Calculated properties

We ran DFT (PBE) on β-LiAl (Fd-3m) and found that its volume per atom is 16 Å³ per atom.
When tetragonal Al2Cl5F (I4/mmm, tetragonal) is calculated with DFT (r2SCAN), the volume per atom is 22 Å³ per atom.